- LaAgSn (space group P63/mmc): r2SCAN electrons per atom (filled shells, La 5d) 2.0, band centre from the Fermi level (filled shells, La 5d) -2.20 eV, electrons per atom (filled shells, La 4f) 0.2, band centre from the Fermi level (filled shells, La 4f) -1.49 eV, electrons per atom (filled shells, Ag 4d) 9.8, band centre from the Fermi level (filled shells, Ag 4d) -5.18 eV
- TlBiMn2O6 (space group R3): r2SCAN+U electrons per atom (filled shells, Bi 6p) 1.3, band centre from the valence band top (filled shells, Bi 6p) -4.91 eV, electrons per atom (filled shells, Mn 3d) 4.9, band centre from the valence band top (filled shells, Mn 3d) -4.13 eV, electrons per atom (filled shells, O 2p) 5.0, band centre from the valence band top (filled shells, O 2p) -4.03 eV
- Pt8Cu2Sb (space group #12): r2SCAN electrons per atom (filled shells, Sb 5p) 3.1, band centre from the Fermi level (filled shells, Sb 5p) -5.76 eV
- PbTaF7 (space group #11): r2SCAN electrons per atom (filled shells, F 2p) 5.5, band centre from the valence band top (filled shells, F 2p) -2.37 eV
- LiBaPuO5 (space group #15): r2SCAN+U electrons per atom (filled shells, O 2p) 4.7, band centre from the valence band top (filled shells, O 2p) -2.03 eV
- C14H15N3O (space group #4): r2SCAN+rVV10 electrons per atom (filled shells, N 2p) 3.7, band centre from the valence band top (filled shells, N 2p) -4.33 eV
- Rb4MgAs2 (space group #166): r2SCAN+rVV10 electrons per atom (filled shells, Rb 4p) 6.0, band centre from the valence band top (filled shells, Rb 4p) -11.78 eV, electrons per atom (filled shells, As 4s) 1.8, band centre from the valence band top (filled shells, As 4s) -8.80 eV, electrons per atom (filled shells, As 4p) 4.8, band centre from the valence band top (filled shells, As 4p) -0.57 eV
- HfTiCuZn (space group #216): r2SCAN electrons per atom (filled shells, Zn 3d) 9.9, band centre from the Fermi level (filled shells, Zn 3d) -7.40 eV
- Tl2Ac2ZrSe6 (space group C2/m): r2SCAN+rVV10 electrons per atom (filled shells, Zr 4d) 2.6, electrons per atom (filled shells, Se 4p) 4.6, band centre from the valence band top (filled shells, Se 4p) -2.07 eV
- Pa2MgSb2N2 (space group #12): r2SCAN electrons per atom (filled shells, Sb 5p) 3.7, band centre from the valence band top (filled shells, Sb 5p) -2.26 eV, electrons per atom (filled shells, N 2p) 3.8, band centre from the valence band top (filled shells, N 2p) -4.24 eV
- La4Pd5Pt2 (space group #10): r2SCAN electrons per atom (filled shells, Pt 5d) 9.0, band centre from the Fermi level (filled shells, Pt 5d) -3.29 eV
- LaBiOS2 (space group #129): r2SCAN+rVV10 electrons per atom (filled shells, La 5d) 1.3, band centre from the valence band top (filled shells, La 5d) -2.42 eV, electrons per atom (filled shells, La 4f) 0.2, band centre from the valence band top (filled shells, La 4f) -1.51 eV, electrons per atom (filled shells, Bi 6s) 1.9, band centre from the valence band top (filled shells, Bi 6s) -10.18 eV